At the r2SCAN meta-GGA level, ordered PbS0.5Se0.5 (P4/mmm) (at a pressure of 2 GPa) shows an average volume per atom of 27.2 A^3/atom. According to PET-MAD-S 1.6+D3(BJ) (machine-learned potential), Cs2PdCl6 (Fm-3m) has an average volume per atom of 29.2 A^3/atom. At the PET-OMAD-S (machine-learned potential) level, VW3Si4 (Pmm2) shows an average volume per atom of 14.2 A^3/atom. At the DFT-LDA level, GeSb2Se2Te2 (I-4m2) shows an average volume per atom of 27.0 A^3/atom.